[PBEsol on HSE06 geometries] rutile O2Sn, substitutional bismuth on the tin site, charge 0, spin 1/2, about D2h symmetry, nucleus: Sn with 6 O at 2.04 to 2.07 Å, 3.76 Å from the atom with the most spin, mean of 4 alike (remark: the isotropic part lacks core polarization): isotropic component of the tin-119 hyperfine tensor = -237 MHz, A_dip(¹¹⁹Sn) (A∥ = A_iso + 2A_dip) = -2.36 MHz